Computed values

| Compound | Space group | Case | Method | Remark | Result |
|---|---|---|---|---|---|
| V₅RhPt₄ | P4/mmm | (110) slab, film thickness 3.8 Å | PET-OMat-S (machine-learned potential) | - | surface formation energy 2.48 J m⁻² |
| Sc3Ir2Ga4 | - | (001) film, about 14 Å thick (on the ordered crystal's own axes), with Pb for the outermost Ga | v2-sregTM | - | workfunction 3.84 eV |
| Cu₂AsCl | P3m1 | (112̄0) slab, film thickness 8.3 Å | r²SCAN | - | surface formation energy 0.16 J m⁻² |
| Föppl-structure lithium peroxide | - | magnesium atom occupying a lithium lattice site (site 2 of 2), 1 in every 16 substituted | r²SCAN | - | M_tot per cell 1 μ_B; maximum site-projected spin moment 0.148 μ_B |
| MgZnIn | P6̄m2 | (112̄0) slab, film thickness 9.3 Å | GGA-PBEsol | doubtful | average DOS within approximately ±0.2 eV of the Fermi level 0.485 states/eV per atom |
| AlB2-type zirconium diboride | P6/mmm | lanthanum atom occupying a zirconium lattice site, 1 in every 8 substituted | r²SCAN | - | energy of substitution 4.12 eV |
| LaBiO₃ | P2₁/c | (010) slab, film thickness 9.5 Å | HSE | - | theoretical bandgap 3.75 eV |
| VNb₄O₁₂ | P1 | - | MS-B86bl | - | maximum site-projected spin moment 0.970 μ_B |
| MgCd₃S₃Se | Cm | (010) slab, film thickness 10.3 Å | PET-OMAD-S (machine-learned potential) | - | surface formation energy 0.44 J m⁻² |
| Ti3V2CN4 | I4mm | neutral Ti vacancy (site 3 of 3), 50-atom cell, from the pure elements | GGA-PBEsol | - | energy of formation 4.19 eV |
| Bi₃SbSe₆ | P2₁/m | (010) slab, film thickness 8.2 Å | HSE12s | - | electron affinity 3.82 eV |
| MgWPt2 | P4/mmm | neutral Pt-on-Mg antisite, 32-atom cell, from the pure elements | r2SCAN+D3(BJ)+SOC | - | energy of formation 0.24 eV |